Calculated properties

Al3Hf [I4/mmm], free-standing (101) slab, 1.16 nm thick,, D022 structure, 13 atomic layers, both faces Al-terminated and cut 0.90 Å above the next Al layer
functional: PBEsol on rescaled r2SCAN geometries
remark: partly reconstructed from the ideal cut
DOS at EF: 0.275 states/(eV atom)

Al [Fm-3m], random substitution of aluminum by platinum, 12.0 per 100 lattice sites
functional: PBEsol
DOS at EF: 0.36 states/(eV atom)

OsAl [Pm-3m], free-standing 0.83 nm diameter [100] nanowire, 12 atoms per repeat, as Al6Os6
functional: r²SCAN
remark: magnetic here, unlike the bulk, perhaps spuriously; functionals differ widely on its moments; its moments gain little, and may vanish with more k-points
DOS at EF: 0.732 states/(eV atom)

Cu3Al [Pmmn], free-standing (100) slab, 0.84 nm thick,, with the a axis shorter than b, 4 atomic layers
functional: r²SCAN
DOS at EF: 0.337 states/(eV atom)

Al3Zr [I4/mmm], randomly placed interstitial C atoms, D023 structure, 5.8 per 100 lattice sites
functional: r2SCAN on PBEsol geometries
DOS at EF: 0.34 states/(eV atom)

HfSi2 [Cmcm], freestanding NW (wire axis ∥ [001], D = 0.58 nm), 6 atoms per repeat, as Hf2Si4
functional: r²SCAN
remark: its moments are unsure; another spin state competes
DOS at EF: 0.247 states/(eV atom)

amorphous phase of W54N36O10, melt-quenched
functional: r2SCAN on PBEsol geometries
remark: a learned potential made the glass
DOS at EF: 0.38 states/(eV atom)

NiSi [Pnma], randomly placed Ag atoms on Ni sites, 12.0 per 100 lattice sites, or 24% of the Ni sites
functional: r2SCAN on PBEsol geometries
DOS at EF: 0.33 states/(eV atom)

Cu [Fm-3m], randomly placed Hf atoms on Cu sites, 2.9 per 100 lattice sites
functional: PBEsol
DOS at EF: 0.33 states/(eV atom)

RuAl [Pm-3m], random substitution of aluminum by niobium, 11.8 per 100 lattice sites, or 24% of the Al sites
functional: PBEsol
DOS at EF: 0.57 states/(eV atom)

Ta [Im-3m], random substitution of tantalum by germanium, 6.0 per 100 lattice sites
functional: LDA on PBEsol geometries
DOS at EF: 1.1 states/(eV atom)

Pt2Al3 [P-3m1], free-standing (0001) slab, 2.08 nm thick,, 20 atomic layers, both faces Al-terminated and cut 0.97 Å above the next Pt layer
functional: PBEsol on rescaled r2SCAN geometries
DOS at EF: 0.181 states/(eV atom)

Cu2Al3 [P-3m1], freestanding NW (wire axis ∥ [2-1-10], D = 0.47 nm), 5 atoms per repeat, as Al3Cu2
functional: PBEsol on rescaled r2SCAN geometries
remark: run without spin, though it may be magnetic
DOS at EF: 1.05 states/(eV atom)

amorphous phase of Ru24Ta36C40, melt-quenched
functional: PBEsol
remark: some light atoms bonded to each other; one sample is partly crystalline; a learned potential made the glass
DOS at EF: 0.45 states/(eV atom)

ZrN [Fm-3m], random substitution of zirconium by silicon, 5.8 per 100 lattice sites, or 12% of the Zr sites
functional: r2SCAN on PBEsol geometries
DOS at EF: 0.31 states/(eV atom)

PdSi [Pnma], free-standing (100) slab, 1.68 nm thick,, 24 atomic layers, both faces Si-terminated and cut 0.97 Å above the next Pd layer
functional: RPBE on rescaled r2SCAN geometries
DOS at EF: 0.404 states/(eV atom)